First-principles data

Compound & Space group & Functional & Maximum local spin magnetic moment μ$_{spin}$ within a sphere [μB] & measured \\
\hline
RbFeF$_{3}$ & Cmmm & r²SCAN+U & 3.49 & RbFeF3 (Pm-3m): ordered moment 4.6 μB (for Fe) \\